According to DFT-HSE06, Br2O4PbSn2Te [Amm2] has a formation energy from the elements of -1.04 eV atom⁻¹. According to DFT-r2SCAN, the neutral sulfur vacancy (site 1 of 3) in AlNaP2S6 [Fdd2] (supercell size: 40 atoms) has a calculated largest Eg near the Fermi energy of 2.967 eV and a calculated energy separation between the highest filled and lowest empty states of 2.967 eV. According to DFT-r2SCAN, a bismuth atom occupying a zinc lattice site in Ag2I4Zn [Pmn2_1] (on 1 of 4 sublattice sites) has a total magnetic moment per cell of 1 μ_B and a highest spin magnetic moment among all atomic sites of 0.441 μ_B. At the rMS-RPBEl level, the (10-10) surface of Ca2InPd4Sn [P-3m1] (3.9-Å-thick slab) (remark: doubtful) shows an electronic density of states near the Fermi level (within about 0.2 eV) of 0.674 states/eV per atom. At the DFT-r2SCAN level, a tin atom occupying an indium lattice site (next to 2 As and 2 P) in AlAs4In4P [I-4m2] (on 1 of 12 sublattice sites) shows a substitutional energy of 1.42 eV. At the DFT-HSE06 level, Hf2O8TiV [Pmmm] (remark: doubtful) shows a calculated largest Eg near the Fermi energy of 2.476 eV. At the DFT-PBEsol level, Hf5C4N [C2/m] shows an electronic density of states near the Fermi level (within about 0.4 eV) of 0.166 states/eV per atom. At the DFT-r2SCAN level, a neutral titanium-on-magnesium antisite defect (site 2 of 2) in H16Mg7Ti [Fm-3m] (supercell size: 24 atoms) shows a mean outward relaxation of the nearest neighbours around the defect of -0.082 angstrom and a maximum atomic displacement in the host lattice of 0.089 angstrom. At the DFT (LDA) level, the (100) surface of MgAg2SiS4 [I-42m] (5.5 Å film) shows a calculated energy band gap of 2.42 eV. At the DFT-PBEsol level, the (100) surface of CuRhScSi2 [I-4m2] (7.7-Å-thick slab) shows a vacuum work function of 4.25 eV. At the DFT-HSE06 level, Al2Mg2N4Sr [Cm] shows a 50th-percentile optical transition energy of 8.738 eV. According to DFT-r2SCAN, the (11-20) surface of KInSbH [R3m] (11.3 Å film) has a surface energy σ of 0.40 J/m2. According to DFT-r2SCAN, an iron atom occupying a vanadium lattice site (10-fold site) in O7SrV3 [Pmmn] (on 1 of 12 sublattice sites) has a length of lattice vector a of 5.277 angstrom, a lattice constant b of 10.44 angstrom, a cell parameter along the c axis of 5.427 angstrom, a mean shortest interatomic distance from the doping site of 1.710 angstrom and a change in average atomic volume of -0.031 %. According to PET-MAD-S 1.6+D3(BJ) (machine-learned potential), Br substituting for S in Ag3SbS2Se2 [C2] (1 in 8) has a substitutional energy of -0.50 eV. At the DFT-r2SCAN level, a selenium atom occupying a vanadium lattice site in LuO4V [C2/c] (on 1 of 4 sublattice sites) (remark: doubtful) shows a calculated largest Eg near the Fermi energy of 1.175 eV. When undoped LuO4V (I41/amd) is measured, the band gap is 3.8 eV (single crystal). According to r²SCAN+SOC, a zirconium atom occupying a calcium lattice site (20-fold site) in Au7Ca3Pd2 [C2/m] (on 1 of 9 sublattice sites) (remark: doubtful: it includes the strain energy of another functional's geometry) has a substitutional energy of 1.94 eV.